Calculated properties

TaTiN2 [P4/mmm, tetragonal] / SCAN (remark: doubtful) / density of states N(E) averaged over approximately E_F ± 0.2 eV: 0.390 states/eV per atom
MgSnAs2 [R3m, rhombohedral], under uniaxial strain of +3% in the [0001] direction, other dimensions fixed / DFT-LDA (remark: doubtful) / density of states N(E) averaged over approximately E_F ± 0.2 eV: 0.120 states/eV per atom